Simulation summary

SiO2 on biaxially strained Si0.75Ge0.25(001) (in-plane lattice constant of Si), Si dangling bond (backed by two Si and one Ge, a model of the Pb1 centre) with added H near the interface, 1.0 Å into the Si0.75Ge0.25 from interface 1
functional: HSE06
remark: one site in one model; shallow levels aren't counted; a lower structure may be missing
stable charge state for EF from EV to EC in Si0.75Ge0.25: 0.00 e